First-principles data

CuAl2-type AgIn2, (001) biaxial strain, ε = -1%
functional: AM05
density of states within about 0.2 eV of the Fermi level: 0.385 states/eV per atom

rock-salt ScN (Fm-3m)
functional: DFT (LDA)
density of states within about 0.2 eV of the Fermi level: 0.034 states/eV per atom

cubic BaF2 (Fm-3m), at 12 GPa
functional: GW (G0W0@LDA)
calculated band gap: 10.49 eV
experiment: BaF2 (Fm-3m) at ambient pressure: band gap 10.5 eV

AlB2P3 (I-4m2)
functional: PBEsol on HSE06 bands + spin-orbit coupling
electron mobility at 300 K (mean over directions): 325.6 cm²/(V s)
electron mobility at 300 K (in the basal plane): 352.5 cm²/(V s)
electron mobility at 300 K (along c): 271.8 cm²/(V s)
hole mobility at 300 K (mean over directions): 553.9 cm²/(V s)
hole mobility at 300 K (in the basal plane): 561.2 cm²/(V s)
hole mobility at 300 K (along c): 539.2 cm²/(V s)

cubic BP, shear strain of +3.38% between the [110] and [001] directions
functional: optB88-vdW
hole mass (harmonic mean over directions): 0.308 m_e
energy relative to the unstrained cell: 7.620 meV/atom
shear stress: 5.971 GPa

MgZn2O3 (I4/mmm), -0.75% uniaxial strain along [001]
functional: MS2
mean electron effective mass: 0.23 electron masses

Ru3Rh (P-6m2)
functional: DFT (PBE)
remark: doubtful: it includes the strain energy of another functional's geometry
formation energy: 0.01 eV per atom

rutile MgF2 (P42/mnm), uniaxially strained by +2% along [001]
functional: PBEsol+D3
hole mass (harmonic mean over directions): 3.008 m_e
energy relative to the unstrained cell: 2.181 meV/atom
uniaxial stress, positive in tension: 3.030 GPa